DFT results

Crystal, Symmetry, Theory, Plasma frequency [eV], Rms Fermi velocity [×10⁵ m/s], Resistivity times mean free path [×10⁻¹⁶ Ω m²], Lowest plasma frequency [eV], Highest plasma frequency [eV], Resistivity times mean free path along best axis [×10⁻¹⁶ Ω m²]
tetragonal La9In2Ga, P4/mmm, DFT (r2SCAN), 3.28, 3.20, 16.4, 3.27, 3.29, 16.0
tetragonal RhAuIn2, P4/mmm, DFT (r2SCAN), 6.37, 7.72, 10.6, 6.09, 6.91, 8.80